Calculated properties

pucherite (bismuth vanadate), Ni-on-vanadium substitution by r2SCAN with HSE06 band edges (remark: further charges may be stable) -> ZPL energy for hole capture by the -3 charge state 1.98 eV, structural relaxation energy after a defect of charge -3 captures a hole 0.78 eV, mean phonon energy of the q → q + 1 hole-capture transition with q = -3 55 meV, lower bound on the HR factor for hole capture at charge -3 14.3, classical activation energy for non-radiative capture of a hole by the defect with charge -3 0.46 eV, luminescence band maximum for radiative capture of a hole by the defect with charge -3 1.20 eV
ZnSiAsP in No. 24, As vacancy defect by r2SCAN with HSE06 band edges -> (+1/0) donor level above the valence band 0.75 eV, donor ionization energy (+1/0) 1.06 eV, acceptor ionization energy (0/−1) 0.95 eV, (0/−1) acceptor level below the conduction band 0.87 eV
monoclinic HfO2 in P21/c, vacancy of Hf next to interstitial H by HSE06 (remark: the host may rearrange around v_Hf–H_i(+1); shallow levels aren't counted) -> maximum stable charge 1 e
BaCa(CO3)2 in P21/m, Ca vacancy by r2SCAN with HSE06 band edges (remark: further charges may be stable) -> (−1/−2) double acceptor level above the valence band 2.10 eV, (−1/−2) double acceptor level below the conduction band 4.63 eV
Rb5LiO2Te in No. 123, Ni-on-Li substitution, in the growth limit that most favours this defect by r2SCAN+rVV10 with HSE06 band edges (remark: further charges may be stable; Its formation energy is below zero at every Fermi level, so either the crystal takes up this defect in bulk, or a competing phase that would limit it isn't listed) -> formation energy ΔEf with the Fermi level at the center of the bandgap -0.86 eV
Pb0.233La0.767Se in No. 225, random substitutional alloy by r2SCAN+rVV10 -> average lead–selenium nearest-neighbour (NN) separation 3.06 Å, average lanthanum–selenium nearest-neighbour (NN) separation 3.06 Å
B20 RuGe in P213, (110) surface, ending in Ge over RuGe, from the bulk band edges by r2SCAN -> electron affinity 4.84 eV
Zr3TiO8 in I-42m, (001) surface, ending in 2 O over ZrTi, from the bulk band edges by HSE06 -> electron affinity 3.54 eV